We ran HSE06 on r2SCAN geometries on an O atom (bonded to 1 In and 2 Ga; 3.89 Å from the defect) at interstitial H (charge -1; as a hydroxyl; nearest metals In at 2.6 Å, In at 2.7 Å, Ga at 2.8 Å, In at 2.8 Å and In at 3.0 Å) in indium gallium oxide (amorphous, 1 In per 1 Ga) (remark: such values missed their lab check; a learned potential made the glass; the structure isn't a minimum in HSE06; metals trap two of the electrons, and in HSE06 such forms are almost never as stable as charge +1; includes a lasting rearrangement of the glass) and found that its ¹⁷O NMR quadrupolar coupling parameter C_Q is 5.10 MHz.
We ran ωB97M-V//ωB97X-D3(BJ) on gaseous SiCl3(OSiMe3) (name: trichloro(trimethylsiloxy)silane) and found that its weight of C-centered 2p orbitals in the vertical-ionization hole orbital is 55 %, its weight of O-centered 2p orbitals in the vertical-ionization hole orbital is 18 %, its weight of Si-centered 3p orbitals in the vertical-ionization hole orbital is 10 %, its weight of H-centered 1s orbitals in the vertical-ionization hole orbital is 6 %, its weight of Cl-centered 3p orbitals in the vertical-ionization hole orbital is 5 % and its r_rms of the orbital vacated on vertical ionisation is 2.1 Å.